sodium yttrium scandium telluride Na₂YScTe₄ (P2/m) by r2SCAN+rVV10 -> NN Sc–Te separation 2.96 Å, NN Y–Te separation 3.06 Å, NN Na–Te separation 3.15 Å
Ba2PaPuO6 (P21/c) by r2SCAN+U -> NN Pa–O separation 2.18 Å, NN Pu–O separation 2.34 Å, NN Ba–O separation 2.68 Å
thallium chromium iodide Tl₂CrI₆ (Fm3̄m) by r2SCAN+U+rVV10 -> NN Cr–I separation 2.70 Å, NN Tl–I separation 3.87 Å
CoNiPd₆ intermetallic (P4/mmm) by r²SCAN -> NN Co–Pd separation 2.71 Å, NN Ni–Pd separation 2.71 Å, closest Pd–Pd contact distance 2.71 Å
C₁₈H₁₁BrCl₂N₂O (P1̄) by r2SCAN+rVV10 -> NN C–Br separation 1.91 Å
lutetium silver oxide Lu₃AgO₆ (P1̄) by r²SCAN -> NN Ag–O separation 2.00 Å, NN Lu–O separation 2.17 Å
lithium iron tantalum oxide Li₄FeTaO₆ (C2) by r2SCAN+U -> NN Ta–O separation 1.99 Å, NN Fe–O separation 2.01 Å, NN Li–O separation 2.07 Å
C₁₅H₁₆Cl₂N₂Pd (P1̄) by r2SCAN+rVV10 -> NN N–H separation 1.02 Å, NN H–C separation 1.08 Å, NN N–C separation 1.35 Å, closest C–C contact distance 1.37 Å, NN N–Pd separation 2.04 Å, NN Pd–Cl separation 2.30 Å
Cs3Ce2PaSe6 (C2/m) by r2SCAN+rVV10 -> NN Pa–Se separation 2.92 Å, NN Ce–Se separation 3.01 Å, NN Cs–Se separation 3.57 Å
barium magnesium fluoride Ba₆Mg₁₁F₃₄ (P1̄) by r²SCAN -> NN Mg–F separation 1.93 Å, NN Ba–F separation 2.59 Å
Ag2Zn8Ga (C2/m) by r²SCAN -> closest Zn–Zn contact distance 2.60 Å, NN Zn–Ga separation 2.63 Å, NN Ag–Zn separation 2.69 Å
thallium beryllium tin selenide Tl₂BeSnSe₄ (I4̄) by r2SCAN+rVV10 -> NN Be–Se separation 2.24 Å, NN Sn–Se separation 2.55 Å, NN Tl–Se separation 3.22 Å
Cr2SnTeO8 (Cmmm) by r2SCAN+U -> NN Te–O separation 1.92 Å, NN Cr–O separation 1.96 Å, NN Sn–O separation 2.00 Å
Mg₂NbIr₂ intermetallic (Cmmm) by r²SCAN -> NN Mg–Ir separation 2.72 Å, NN Nb–Ir separation 2.73 Å
Sc4PS3 (Cmmm) by r²SCAN -> NN Sc–P separation 2.56 Å, NN Sc–S separation 2.62 Å
Sc₅ZrRu₆ intermetallic (Immm) by r²SCAN -> NN Sc–Ru separation 2.76 Å, NN Zr–Ru separation 2.76 Å
Sr₈GeBi₅ (I4̄) by r2SCAN+rVV10 -> NN Sr–Bi separation 3.35 Å, NN Sr–Ge separation 3.36 Å
nickel cobalt selenide Ni₂CoSe₄ (Cm) by r²SCAN -> NN Co–Se separation 2.35 Å, NN Ni–Se separation 2.38 Å
Ba₈Pd₃Pt intermetallic (R3̄m) by r2SCAN+rVV10 -> NN Ba–Pt separation 3.12 Å, NN Ba–Pd separation 3.14 Å
NiPt₆Cu₂ intermetallic (Fmmm) by r²SCAN -> NN Ni–Pt separation 2.62 Å, NN Pt–Cu separation 2.62 Å
Sc₅InGa₆ intermetallic (Immm) by r²SCAN -> NN Sc–Ga separation 2.88 Å, closest Ga–Ga contact distance 2.89 Å, NN Sc–In separation 2.92 Å
radium technetium phosphide RaTc₂P₂ (I4/mmm) by r²SCAN -> NN Tc–P separation 2.36 Å, NN Ra–P separation 3.50 Å
Sc₄CuGa₃ intermetallic (R3̄m) by r²SCAN -> NN Sc–Ga separation 2.80 Å, NN Sc–Cu separation 2.85 Å
magnesium ruthenium antimonide MgRuSb (P4/nmm) by r²SCAN -> NN Ru–Sb separation 2.67 Å, NN Mg–Ru separation 2.77 Å
silver bismuth vanadium sulfide Ag₂BiV₃S₆ (P6̄2m) by r²SCAN -> NN V–S separation 2.34 Å, NN Ag–S separation 2.67 Å, NN Bi–S separation 2.75 Å
Hg₂C₂S₃I₄ (P2₁/c) by r2SCAN+rVV10 -> closest C–C contact distance 1.37 Å, NN C–S separation 1.67 Å, NN Hg–I separation 2.68 Å, NN Hg–S separation 2.68 Å
Li4Bi2O5 (P-1) by r²SCAN -> NN Li–O separation 1.93 Å, NN Bi–O separation 2.04 Å
MgGaAs (C2) by r²SCAN -> closest Ga–Ga contact distance 2.48 Å, NN Ga–As separation 2.56 Å, NN Mg–As separation 2.64 Å
Sc₄Cu₂AuAl intermetallic (R3̄m) by r²SCAN -> NN Sc–Cu separation 2.72 Å, NN Sc–Au separation 2.84 Å, NN Sc–Al separation 2.89 Å
lutetium copper oxide Lu₂CuO₄ (I4/mmm) by r2SCAN+U -> NN Cu–O separation 1.90 Å, NN Lu–O separation 2.20 Å
CoIrPt₂ intermetallic (R3m) by r²SCAN -> NN Co–Ir separation 2.55 Å, NN Co–Pt separation 2.61 Å, closest Pt–Pt contact distance 2.71 Å
C₈H₈N₆O₃ (P1̄) by r2SCAN+rVV10 -> NN H–N separation 1.03 Å, NN C–H separation 1.08 Å, NN O–N separation 1.25 Å, NN C–N separation 1.31 Å, closest C–C contact distance 1.33 Å